When an O vacancy holding one H in amorphous In-Sn oxide (In:Sn = 9:1) (mean over sites) is calculated with DD-PBE0 (remark: a learned potential made the glass; not checked against measurements; leaves out levels buried in the valence band, so may be too shallow; some of its traps are shallow in r2SCAN, and may ionise in a larger cell), the filled Kohn-Sham defect level relative to the conduction band minimum, charge -1 is -1.03 eV. We ran r2SCAN+rVV10 on the band of the rock of CH3 bonded to Si (the highest in wavenumber of 3 such; 3 modes per cell) at the reacting site before the step O-SiMe3* + AlMe2(OiPr) → O-AlMe(OiPr)* + SiMe4 (earlier: SiMe3(NMe2) binds at O-H and loses NMe2 as HNMe2) on α-cristobalite SiO2(101) with 4.9 single silanols per nm² (1.6 nm² cell) and found that its band composition (share of the assigned motion) is 69 %. We ran r2SCAN+rVV10 on a single Pb atom adsorbed on Si(111) with a monolayer of H (one atop each top-layer Si atom) (remark: this method missed its lab check on barriers; the search for paths was incomplete; it has partly or wholly broken a bond of the surface; assumes that the spin changes freely along the path) and found that its activation energy for adatom hopping along the easiest direction is 0.622 eV. When the aqueous cleavage of the Zr-O bond of Zr(OH)2F-OZr(OH)3 (a cluster model of ZrO2) by H3PO4 (3 further explicit waters, etchant at 1 mol/L, a path on which the metal first binds the new group) is calculated with ωB97M-V/SMD//B3LYP-D4 (remark: this method missed its lab check; includes the metal's uptake of water; the metal may hold too few waters; forms with a further bridge, which can be much lower, were left out), the Gibbs energy ΔG of the post-reactive complex relative to the reactants at infinite separation (25 °C) is -115.9 kJ/mol. We ran ωB97M-V/SMD//B3LYP-D4 on the third transition state of H₃PO₄ attack on the silicon nitride model cluster Si(NH₂)₂(OH)-NHSiH₃ in aqueous solution (Si–N cleavage pathway) (4 further explicit waters, etchant at 1 mol/L, associative path; at this point: Si-O forms) and found that its WBI of the Si–N bond to the leaving group is 0.72, its central Si atomic charge (IAO) is 1.78 e, its q_IAO(leaving N) is -1.20 e and its Wiberg bond order of the Si–O bond being formed is 0.15. We ran r²SCAN on Si at the Σ9 (114)[1-10] symmetric tilt grain boundary in fcc Cu (substituting on the most compressed Cu site, one solute atom per 1.08 nm²) (remark: this method missed its lab check) and found that its energy of the segregated solute minus that of the solute on a substitutional site in bulk Cu is -0.12 eV. When the etch reaction Fe(s) + 2 HCl(g) + pyridine(g) → FeCl2(py)(g) + H2(g) (py = pyridine) of solid Fe (space group Im-3m) is calculated with rev-vdW-DF2//r2SCAN+rVV10 (remark: only r2SCAN+rVV10 has a lab check's verdict), the energy of the overall reaction per atom removed is -0.33 eV. We ran PBEsol on r2SCAN geometries on amorphous La₂O₃ with one added Ir atom (charge +1, Fermi level at mid-gap, mean over cells' lowest sites) (remark: not checked against measurements; a learned potential made the glass; the glass settled further in some cells) and found that its E_sol vs. bulk Ir is 1.70 eV and its E_sol (ref. free Ir atom) is -6.68 eV. We ran harmonic transition-state theory on rev-vdW-DF2 on F loss from SiFI₃* to give SiI₃* and F* on the Si-terminated (101̄1) facet of hexagonal-phase MoSi₂ (remark: this method missed its lab check on barriers) and found that its log10(kf/s⁻¹) at 200 °C is 2.2, its log10(kf/s⁻¹) at 300 °C is 4.0, its log10(kf/s⁻¹) at 400 °C is 5.3 and its base-10 logarithm of the reactive sticking coefficient at 300 °C is -7.7. We ran LDA on r2SCAN+rVV10 geometries on an m-Hf₀.₅Zr₀.₅O₂ (1̄11) slab in vacuum (P21/c, 6 cation layers) (Hf and Zr in alternate planes, 2×1 cell, bare, doped with 2 La for Hf and 1 O vacancy per 88 Å² cell, dopants in the outermost cation layer) (remark: not checked against measurements) and found that its La solution energy with hexagonal La₂O₃ as reactant and monoclinic HfO₂ as product is -0.837 eV per La and its doping-induced shift of the dopant-side vacuum level relative to the far-side vacuum level is -0.80 eV. When a surface N atom (bonded to 5 Ta, and to Si of the adsorbate; 0.6 Å below the adsorbate-free surface's top heavy atom) beside intact adsorbed SiH3(NiPr2) on structurally distorted (100)-oriented cubic TaN with a bare surface (coverage 0.65 per nm²) is calculated with r2SCAN+rVV10 (remark: the thin slab distorts; the surface is metastable, as it has a lower form; at best metastable, as a reacted form is lower), the shortest N-Ta bond distance is 2.25 Å, the largest bonded N–Ta distance is 2.47 Å and the N–Si bond length to the adsorbate is 1.75 Å. We ran r2SCAN on r2SCAN+rVV10 geometries on a surface O atom (bonded to H and Hf, and to Si of the adsorbate; accepting an H bond from O; level with the adsorbate-free surface's top heavy atom) beside intact adsorbed SiH3(NEt2) on surface-hydroxylated m-HfO₂(1̄11) (2.3 OH_t and 2.3 OH_br per nm²) (coverage 0.76 per nm²) and found that its O Bader charge (ground state) is -1.39 e and its Q_Bader of O (final state, incl. core-hole charge) is -0.90 e.